Calculated properties

compound & case & theory & remark & log10(uptake rate on H-terminated Si / uptake rate on SiO$_2$) at 250 °C (lower bound) & log10(uptake rate on H-terminated Si / uptake rate on SiO$_2$) at 400 °C (lower bound) & log10(uptake rate on H-terminated Si / uptake rate on SiO$_2$) at 550 °C (lower bound) & upper-bound log10 relative uptake rate on H-passivated Si with respect to SiO$_2$ at 250 °C & upper-bound log10 relative uptake rate on H-passivated Si with respect to SiO$_2$ at 400 °C & upper-bound log10 relative uptake rate on H-passivated Si with respect to SiO$_2$ at 550 °C \\
\hline
H-passivated Si(100)-2×1 surface (one H per dimer atom) relative to amorphous SiO$_2$ with 4.1 OH groups per nm² & initial uptake of SiH2I2 with no inhibitor, precursor pressure of 10 Pa & transition-state theory on r2SCAN+rVV10 (no better than guessing on published processes) & this method missed its lab check on sticking probabilities; first steps on ideal surfaces, not a film's selectivity; one patch of a glass that a learned potential made; the limits are for a further step that takes 1 s or no time; the slab has a lower form; this approach missed its lab check on selectivity; uptake on H-terminated Si is rough & -9.2 & -6.9 & -5.5 & -7.4 & -5.5 & -4.2 \\